Computed values

- amorphous Al₂O₃ with 7.2 OH per 100 Å² of surface, reaction O-H* + AlMe2(OiPr) → O-AlMe2* + iPrOH (AlMe2(OiPr) = isopropoxodimethylaluminium) at a full inhibitor layer of (dimethylamino)trimethylsilane (bound by SiMe3(NMe2) + H* → SiC3H9* + C2H7N; 2.7 per nm²), 10 Pa gas pressure, 1.11 nm² cell: transition-state theory on rev-vdW-DF2//r2SCAN+rVV10 (remark: not checked against measurements; one patch of a glass that a learned potential made; the slab has a lower form; with estimated vibrations) Arrhenius activation energy of desorption of the gaseous product (250 °C) 0.66 eV, log10 of the rate constant of desorption of the gaseous product in s⁻¹ (250 °C) 11.7
- model SiOCH: methylated a-SiO₂, 2.8 Si-CH₃ nm⁻², 1.4 OH nm⁻², reaction O-H* + Ru(EtCp)(dmpd) → O-Ru(EtCp)* + Hdmpd (Ru(EtCp)(dmpd) = (2,4-dimethylpentadienyl)(ethylcyclopentadienyl)ruthenium) at a full inhibitor layer of bis(dimethylamino)dimethylsilane (bound by SiMe2(NMe2)2 + H* → SiC4H12N* + C2H7N; 0.7 per nm²), 10 Pa gas pressure, 1.45 nm² cell: transition-state theory on r2SCAN+rVV10 (remark: not checked against measurements; one patch of a glass that a learned potential made; the slab may have a lower form; with estimated vibrations) Arrhenius activation energy of desorption of the gaseous product (250 °C) 1.56 eV, log10 of the prefactor of desorption of the gaseous product in s⁻¹ (250 °C) 19.7, log10 of the rate constant of desorption of the gaseous product in s⁻¹ (250 °C) 4.7
- a-Si₃N₄ surface bearing 4.3 NH₂ groups and 4.3 NH groups per nm², reaction N-H* + TaCl5 → N-TaCl4* + HCl, 10 Pa gas pressure, 1.16 nm² cell: transition-state theory on r2SCAN+rVV10 (remark: not checked against measurements; its edge-sharing tetrahedra may be unusually reactive; one patch of a glass that a learned potential made; the adsorbed by-product has given its proton to another atom; the slab has a lower form) Arrhenius activation energy of desorption of the gaseous product (250 °C) 0.65 eV, log10 of the prefactor of desorption of the gaseous product in s⁻¹ (250 °C) 16.1, log10 of the rate constant of desorption of the gaseous product in s⁻¹ (250 °C) 9.8
- amorphous HfO₂ with 6.7 OH per 100 Å² of surface, reaction O-H* + MoCl5 → O-MoCl4* + HCl, 10 Pa gas pressure, 1.19 nm² cell: transition-state theory on optB88-vdW//r2SCAN+rVV10 (remark: not checked against measurements; one patch of a glass that a learned potential made; other bonds change too; with estimated vibrations) Arrhenius activation energy of desorption of the gaseous product (250 °C) 0.55 eV, log10 of the rate constant of desorption of the gaseous product in s⁻¹ (250 °C) 11.4